Simulation summary

Compound & Space group & System & Method & Remark & Result & expt. \\
\hline
TiZrCa$_2$O$_6$ & I4/m, tetragonal & - & LDA & - & highest phonon frequency at q = 0 for the cell used in the calculation 844.3 cm⁻¹ & - \\
CdBa$_2$As$_2$ & Cmc2$_1$, orthorhombic & - & HSE06@PBE & - & calculated E$_g$ 1.06 eV & - \\
BiSb$_3$Se$_3$Te$_3$ & Cm, monoclinic & phosphorus replacing selenium (next to 3 Bi and 3 Sb), 1/9 substitution & PBEsol+D3 & doubtful & net spin magnetic moment per cell 0.001 μ_B; largest atomic spin magnetic moment 0.000 μ_B & - \\
In2GaP3 & Imm2 & - & HSE06@PBE & - & calculated min. direct gap 1.546 eV & - \\
ZnHgSeTe (11-20) surface & P3m1, trigonal & thickness t = 6.5 Å & r2SCAN & - & ionization potential 5.74 eV & - \\
In$_2$O$_3$ (0001) surface & P3$_1$21, trigonal & thickness t = 9.8 Å & PBE & - & calculated min. direct gap 0.576 eV & bulk In2O3 (Ia-3): band gap 2.7 eV \\
SnRbCsF$_6$ (11-20) surface & P3m1, trigonal & thickness t = 6.2 Å & HSE06 & - & calculated E$_g$ 7.55 eV & - \\
InGaSb2 & P1 & Zn substituting for In (site 1 of 3), 1 in 6 & PBE+D3(BJ) & doubtful: it includes the strain energy of another functional's geometry & ΔE$_{sub}$ 0.31 eV & - \\